DFT results

| formula | symmetry | system | method | remark | result |
|---|---|---|---|---|---|
| Pd₈SbP₂ | C2/m | - | r2SCAN+SOC | - | density of states within about 0.4 eV of the Fermi level 0.367 states/eV per atom |
| AuCd₂AlTe₄ | I4̄2m | - | DFT-PBEsol | - | elastic Debye temperature 171.9 K |
| CuAl2-type AgIn₂ | - | uniaxial strain ∥ [110]: +0.5% | HSEsol | - | density of states within about 0.2 eV of the Fermi level 0.304 states/eV per atom |
| Al₂B₅N₄As₃ | Imm2 | - | rev-vdW-DF2 | - | energy of formation -0.27 eV per atom |
| α-La₂WO₆ | - | -2.25% (001) biaxial strain, out-of-plane dimension fixed | DFT-PBEsol | - | lowest optical phonon at the zone centre (negative if imaginary) 32.14 cm⁻¹; mean electronic relative permittivity 4.802; long-wavelength refractive index (mean over directions) 2.191 |
| KTlAu2I4 | I222 | -1.2% biaxial strain in the (010) plane | MN12-SX | - | theoretical smallest direct gap 3.369 eV |
| KBaSrO₆At | F4̄3m | - | DFT-PBEsol | without LO-TO splitting | top optical phonon 707 cm⁻¹ |
| Li₂Au₂SeS | C2/m | (010) in-plane biaxial strain of +1% | PET-MAD-S 1.6 (machine-learned potential) | - | volume 23.8 Å³ per atom |
| Ba4NiAgO8 | Cmmm | +2% uniaxial strain along [100] | DFT (LDA) | - | net moment 0.06 μB per atom |
| Ge3Si2C | P3m1 | at 8 GPa | rMS-RPBEl | - | density of states within about 0.4 eV of the Fermi level 0.122 states/eV per atom |
| C₆H₆In₂F₂O₄ | P1̄ | under 1 GPa pressure | r2SCAN+D3(BJ)-ATM+SOC | doubtful | hole mass (harmonic mean over directions) 3.166 m_e |
| Cu₄SiGeTe₆ | Cm | (100) in-plane biaxial strain of -0.8% | r2SCAN+SOC | - | density of states within about 0.4 eV of the Fermi level 0.190 states/eV per atom |
| Ce2O2Cl5 | Cmmm | -0.75% biaxial strain in the (010) plane | DFT-r2SCAN | doubtful | density of states within about 0.2 eV of the Fermi level 0.751 states/eV per atom |
| PtSi | P63/mmc | - | OFR2 | - | density of states within about 0.2 eV of the Fermi level 0.349 states/eV per atom; mean Fermi velocity 8.840 10⁵ m/s |
| Ta₃Ti₃In₂ | I4mm | - | SOGGA | - | density of states within about 0.2 eV of the Fermi level 0.785 states/eV per atom |
| Mg₂SnZnO₄ | P2/m | - | SCAN | - | theoretical smallest direct gap 1.482 eV |